Computed values

When a surface O atom (bonded to 2 Ga, and to Zr of the adsorbate; 1.7 Å below the adsorbate-free surface's top heavy atom) beside the adsorbed product of the step O-H* + ZrCl4 → O-ZrCl3* + HCl on hydroxylated β-Ga2O3(010), with 5.8 terminal OH and 5.8 bridging OH per nm² (coverage 0.73 per nm²) is calculated with r2SCAN ΔSCF on r2SCAN+rVV10 geometries (remark: its lab check passed, but had no case like this; the product may have lower forms), the core-level O 1s binding energy (from the vacuum level of the adsorbate-free surface, calibrated to one measured line) is 535.82 eV, the core-level O 1s binding-energy shift (relative to the substrate's own line) is 0.08 eV, the initial-state part of the O 1s shift (relative to the substrate's own line) is 0.17 eV and the final-state (screening) part of the O 1s shift (relative to the substrate's own line) is -0.09 eV.

When a single W adatom on Ti(0001) under 1.5% of biaxial compression is calculated with transition-state theory on RPBE with PBEsol's prefactor (remark: not checked against measurements; functionals disagree on its spin), the rate per path of hopping in the easiest direction (25 °C) is 6.4e+09 s⁻¹, the rate per path of hopping in the easiest direction (100 °C) is 1.9e+10 s⁻¹ and the rate per path of hopping in the easiest direction (250 °C) is 6.7e+10 s⁻¹.

We ran HSE06-D3(BJ)//r2SCAN+rVV10 on the reaction Y(CH3COO)2* + CH3COOH(g) → Y(CH3COO)3* + H* (on O) at a top Y atom (originally bonded to 5 O) on bare bixbyite Y2O3(111) surface (1.94 nm² cell) (remark: not checked against measurements; a state may be metastable) and found that its reaction energy of the ligand's uptake is -2.64 eV.

We ran r2SCAN+rVV10 on a HfN(110)/Pca2_1-Hf0.5Zr0.5O2(001)/HfN(110) heterostructure under short-circuit boundary conditions (8 cation planes thick, ordered alloy, rock-salt HfN strained to fit the film, abrupt single-domain model, polarization counted from cubic fluorite, at the interface that the polarization points toward) (remark: not checked against measurements; the electrode is strained by up to 5.1%; the film reconstructed here) and found that its areal density of contacts from the film's Hf to the electrode's N is 2.5 per nm², its shortest length of contacts from the film's Hf to the electrode's N is 2.32 Å, its mean length of contacts from the film's Hf to the electrode's N is 2.34 Å, its areal density of contacts from the film's Zr to the electrode's Hf is 15.1 per nm², its shortest length of contacts from the film's Zr to the electrode's Hf is 2.94 Å and its mean length of contacts from the film's Zr to the electrode's Hf is 3.30 Å.

When v_In-Sn_In in cubic In2O3 (on the In site with 6 O neighbours at a mean 2.18 Å and the In site with 6 O neighbours at a mean 2.19 Å, net spin 1 μB at charge -1 and 0 μB at charge -2, in a metastable form at charge -2) is calculated with DD-r2SCAN + one-dimensional multiphonon theory with HSE06 coupling (remark: one charge is never the lowest (negative U); the host also self-traps holes; from an extrapolated curve; other routes probably dominate; such values missed their lab check badly, and real capture can be far faster), the direct multiphonon capture cross-section at 300 K (hole capture at charge -2) is 4.9e-17 cm².

We ran HSE06 on r2SCAN geometries on a Zn atom (bonded to 4 O; 3.02 Å from the defect) at an O vacancy holding one H (charge -1; as H on metal; the missing O was bonded to 2 Ga and 1 Zn; nearest metals Ga at 1.4 Å, Ga at 2.0 Å, Zn at 2.0 Å, Ga at 3.3 Å and Ga at 3.5 Å) in amorphous Ga-Zn mixed oxide with a molar Ga-to-Zn ratio of 1:1 (remark: such values missed their lab check; a learned potential made the glass; metals trap two of the electrons; includes a lasting rearrangement of the glass) and found that its quadrupole coupling C_Q of ⁶⁷Zn is -11.4 MHz.

We ran HSE06 on r2SCAN geometries on an In atom (bonded to 6 O at 2.09 to 2.26 Å) in amorphous indium gallium zinc oxide with an atomic ratio of In:Ga:Zn = 4:1:1 (defect-free, quenched sample 7) (remark: such values missed their lab check, which had only other elements; a learned potential made the glass) and found that its quadrupole coupling C_Q of ¹¹⁵In is 147 MHz.

When the gas-phase TS for protolytic formation of SiHCl2OC(CH3)(O) from SiH2Cl2 and CH3C(O)OH with release of H2 (singlet path) is calculated with ωB97X-D3(BJ), the H-H distance (forming bond) is 1.00 Å and the H-H Mayer bond order (forming bond) is 0.42.

We ran DFT-HSE06 on Ni_Si in sinoite (Si2N2O) (charge -1, spin 3/2, about C1 symmetry, nucleus: O with 1 Si at 1.59 Å and 1 Ni at 1.78 Å, 1.78 Å from the atom with the most spin) and found that its net p spin on the atom (in its PAW sphere) is 0.160 electrons.

We ran BEEF-vdW on rev-vdW-DF2 geometries on an ordered monolayer of the phosphonic acid C12H24F3O3P (R-PO(OH)2 → RPO3H* + ½ H2, R = 12,12,12-trifluorododecyl) on clean platinum (111) surface (remark: this kind of calculation missed its lab check; at one density or more, includes a rearrangement of the surface) and found that its packing density with the lowest energy per molecule (out of 3.75, 4.28 and 5) is 3.75 molecules/nm².

We ran HISS on v_Si-Sb_Si in zinc-blende Si0.5Ge0.5 (space group F-43m) (an ordered alloy, net spin 2 μB at charge -1 and 1 μB at charge -2) (remark: the same atoms are lower as another defect; the spin is unsure; it has rearranged away from the named sites; this method missed its lab check) and found that its transition level above valence band (-1/-2) is 0.67 eV and its transition level below conduction band (-1/-2) is 0.68 eV.

We ran HSE06 ΔSCF on r2SCAN+rVV10 geometries on a C atom (in C7H11HfN; bonded to 3 H and N; one of 2 alike) of the adsorbed product of the step O-H* + O-Hf(C5H5)(NMe2)2* → (O)2Hf(C5H5)(NMe2)* + HNMe2 (earlier: HfCp(NMe2)3 binds at O-H and loses NMe2 as HNMe2) on hydroxylated monoclinic ZrO2(001), with 7.5 bridging OH per nm² (coverage 0.93 per nm²) (remark: not checked against measurements; the product may have lower forms) and found that its core-level C 1s binding-energy shift (relative to C bonded to 3 H and N in gaseous HfCp(NMe2)3) is -0.38 eV.

When gaseous Mo(CO)5(py)⁻ (doublet, anion of: pentacarbonyl(pyridine)molybdenum) is calculated with ωB97X-D3(BJ), the highest Hirshfeld spin population on one carbonyl ligand is 0.02 and the Hirshfeld spin population on the pyridine ligand is 0.96.

When a Si atom (in H8NSi3; bonded to 2 H and N, and to O of the surface; Si-N 1.76 Å, Si-surface O 1.69 Å) of reacted trisilylamine (split into H8NSi3 (on O and Zn) and H (on Zn)) on hydroxyl-covered wurtzite-type ZnO(0001) bearing 5.6 bridge-bonded OH groups per square nanometer (coverage 0.92 per nm²) is calculated with PBEsol ΔSCF on r2SCAN+rVV10 geometries (remark: its lab check passed, but had no case like this; the slab has an unscreened polarization field; the slab's own field lowers the top's lines by roughly 0.2 eV against the substrate's; other products may be lower), the core-level Si 2p3/2 binding energy (from the vacuum level of the adsorbate-free surface, calibrated to one measured line) is 104.86 eV.

When F⁻-mediated Si–Si scission of Si(OH)3-Si(SiH3)2GeH3 (a cluster representing SiGe) in aqueous medium (3 further explicit waters, etchant at 1 mol/L, associative path) is calculated with ωB97M-V/SMD//B3LYP-D4 (remark: this method missed its lab check), the electronic energy of the product complex relative to the separated reactants is -138.0 kJ/mol.

We ran DFT-HSE06 on La_Hf-C_O in m-HfO2 (charge -2, spin 1/2, on the O site with 4 Hf at a mean 2.20 Å, about C1 symmetry, nucleus: O with 3 Hf at 2.03 to 2.10 Å, 2.84 Å from the atom with the most spin) and found that its isotropic ¹⁷O hyperfine coupling a is -6.06 MHz, its axial ¹⁷O hyperfine coupling b (A∥ = a + 2b) is -2.08 MHz, its quadrupole coupling eQVzz/h of ¹⁷O is -0.75 MHz, its field-gradient asymmetry η is 0.70, its net spin on the atom (in its Voronoi cell) is 0.015 electrons and its net s spin on the atom (in its PAW sphere) is 0.001 electrons.